Simulation summary

Compound; System; Functional; Remark; Result
reactant complex of the gas-phase oxygen transfer Ir(Me-amd)(CO) + N2O → IrO(Me-amd)(CO) + N2; "singlet; Me-amd: N,N'-dimethylacetamidinate"; ωB97M-V//ωB97X-D3(BJ); "not checked against measurements; strong spin-orbit coupling is left out"; enthalpy at 298 K relative to the separated reactants -112.8 kJ/mol
O-deficient, Mg-doped monoclinic Hf0.75Zr0.25O2 (P21/c), 6.25% of cation sites holding Mg and 3.12% of O sites empty for charge neutrality; 0 GPa, Hf23Zr7Mg2O62 quasirandom supercell, single configuration; r²SCAN+rVV10; -; "mean Born effective charge of Mg 2.24 e; mean Born effective charge of Hf 5.08 e; mean Born effective charge of Zr 5.15 e; mean Born effective charge of O -2.54 e"